Calculated properties

- monoclinic FO6STc (space group #14): HSE06 computed electronic band gap of a single layer 4.62 eV
- monoclinic AuBa6P2 (space group #12): r2SCAN+rVV10 computed electronic band gap of a single layer 0.00 eV
- monoclinic As2S2Se (space group #14): HSE06 computed electronic band gap of a single layer 2.95 eV
- monoclinic indium monotelluride (space group #12): HSE06 computed electronic band gap of a single layer 2.15 eV
- triclinic C34H18O20Sr5 (space group #2): r2SCAN+rVV10 computed electronic band gap of a single layer 3.92 eV, computed Eg,dir (monolayer) 3.93 eV
- triclinic AuP10 (space group #2): HSE06 computed electronic band gap of a single layer 1.67 eV
- C2H6CuISe (space group P21/c): r2SCAN+rVV10 computed electronic band gap of a single layer 3.04 eV, computed monolayer band gap with spin-orbit coupling 2.99 eV
- SrCI (space group C2/m): HSE06 computed electronic band gap of a single layer 3.84 eV
- orthorhombic carbon (space group #71): HSE06 computed electronic band gap of a single layer 1.53 eV
- triclinic O13Sc2Se5 (space group #2): r2SCAN+rVV10 computed electronic band gap of a single layer 3.67 eV, computed Eg,dir (monolayer) 3.68 eV
- rhombohedral GaSeSi (space group #166): HSE06 computed electronic band gap of a single layer 2.37 eV
- rhombohedral Bi2Pb3Po2S4 (space group #166): HSE06 computed electronic band gap of a single layer 1.07 eV
- triclinic F2O3Te2 (space group #2): HSE06 computed electronic band gap of a single layer 4.85 eV
- monoclinic S4SnZr (space group #12): HSE06 computed electronic band gap of a single layer 1.16 eV
- monoclinic Ag2Br8Pt (space group #12): HSE06 computed electronic band gap of a single layer 1.94 eV
- trigonal ILaNi (space group #164): HSE06 computed electronic band gap of a single layer 0.40 eV
- trigonal Br6Cd2Ge (space group #162): HSE06 computed electronic band gap of a single layer 4.01 eV
- HTeO3 (space group Pna21): HSE06 computed electronic band gap of a single layer 4.17 eV
- monoclinic HfSSe (space group #12): HSE06 computed electronic band gap of a single layer 1.40 eV
- trigonal Cl6NiPt (space group #163): HSE06 computed electronic band gap of a single layer 3.46 eV
- monoclinic CdCl8La2 (space group #12): HSE06 computed electronic band gap of a single layer 5.31 eV
- orthorhombic AlAuTe2 (space group #49): HSE06 computed electronic band gap of a single layer 2.35 eV
- C7H5CuN4S (space group P21/c): HSE06 computed electronic band gap of a single layer 2.54 eV
- CrSCl (space group Pmmn): HSE06 computed electronic band gap of a single layer 2.08 eV
- monoclinic Cl6FeZr (space group #15): HSE06 computed electronic band gap of a single layer 3.29 eV
- Ca2PoI2 (space group P-3m1): r2SCAN+rVV10 computed electronic band gap of a single layer 2.72 eV, computed Eg,dir (monolayer) 3.45 eV, computed monolayer band gap with spin-orbit coupling 2.05 eV
- PdH2S4O14 (space group P21/c): r2SCAN+rVV10 computed electronic band gap of a single layer 1.87 eV, computed lowest spin-allowed direct gap of the isolated layer 2.57 eV
- InSBr (space group P3m1): HSE06 computed electronic band gap of a single layer 3.56 eV
- rhombohedral CuILaP (space group #166): HSE06 computed electronic band gap of a single layer 1.51 eV
- tetragonal AtOY (space group #129): HSE06 computed electronic band gap of a single layer 3.76 eV
- trigonal CoO8Re2 (space group #164): HSE06 computed electronic band gap of a single layer 4.01 eV
- monoclinic arsenic(III) oxide (space group #4), layer: kind 2 of 2: HSE06 computed electronic band gap of a single layer 5.19 eV